Calculations on the gas-phase abstraction Pt(MeCp)(CH3)3 + F → Pt(cyclo[C(CH2)CHCHCHCH])(CH3)3 + HF with PBE0-D3(BJ)//ωB97X-D3(BJ) (remark: the same calculation in ωB97M-V missed its lab check on transition metals' reaction enthalpies) yield a reaction enthalpy at 298 K of -179.0 kJ/mol.